First-principles data

## CuGa3As2Se2 in P-4m2, on the lattice of CuAl3As2Se2
N12-SX results
calculated band gap: 1.04 eV

## SrAs2SeS3 in P1
r2SCAN results
mean electronic relative permittivity: 6.317
long-wavelength refractive index (mean over directions): 2.513

## Rh2CuAl in Fm-3m
r2SCAN results
energy of formation: -0.57 eV/atom

## SnTaNbO6 in Cm, +0.5% biaxial strain in the (001) plane
HSE06 results
calculated smallest direct gap: 3.818 eV
energy relative to the unstrained cell: 0.503 meV/atom
mean in-plane stress, positive in tension: 0.967 GPa

## K2AuBr2Cl2 in Cmmm, -1% biaxial strain in the (001) plane
r2SCAN+D4+SOC results
volume: 30.4 Å³/atom

## MgTaIrZn in F-43m
PBEsol results
remark: without LO-TO splitting
top optical phonon: 309 cm-1

## MnP-type NiSi in Pnma
optB86b-vdW results
density of states within about 0.2 eV of the Fermi level: 0.278 states/eV per atom

## BaSrSbI in R3m
PBEsol results
volume: 41.1 Å³/atom

## CuPd2In3 in P4/mmm
r2SCAN+SOC results
density of states within about 0.2 eV of the Fermi level: 0.311 states/eV per atom

## SiSe2 in P21/c
rVV10 results
calculated band gap: 1.82 eV
experimental value: SiSe2 (phase not stated): band gap = 2.4 eV

## Al3BN2P2 in P-4m2
r2SCAN results
lattice constant a: 3.322 Å
lattice constant c: 9.337 Å
density: 2.929 g/cm³
mean distance to the nearest neighbour: 1.958 Å

## Zr3Pt4Sb4 in I-42m
r2SCAN results
lattice constant a: 6.382 Å
lattice constant c: 12.54 Å
density: 10.02 g/cm³
mean distance to the nearest neighbour: 2.714 Å

## CsBaCO3F in P-6m2
r2SCAN results
remark: without LO-TO splitting
top optical phonon: 1418 cm-1

## Y3RuNi2 in P4/mmm
HSE06 results
energy of formation: -0.43 eV/atom

## Ta2Co in I4/mcm, -1% biaxial strain in the (001) plane
PBEsol results
density of states within about 0.2 eV of the Fermi level: 0.815 states/eV per atom
energy relative to the unstrained cell: 4.255 meV/atom
mean in-plane stress, positive in tension: -4.589 GPa

## ZrTiSi in P-62m
SCAN results
remark: doubtful: it includes the strain energy of another functional's geometry
energy of formation: -0.84 eV/atom